Simulation summary

[HISS] an O vacancy near the interface of amorphous Hf0.5Zr0.5O2 on amorphous SiO2, 5.6 Å into the amorphous Hf0.5Zr0.5O2 from interface 1, at a site bonded to 3 Zr (remark: one site in one model; shallow levels aren't counted; a lower structure may be missing): stable charge with the Fermi level at the VBM of amorphous Hf0.5Zr0.5O2 = 2 e, stable charge with the Fermi level at the CBM of amorphous Hf0.5Zr0.5O2 = -2 e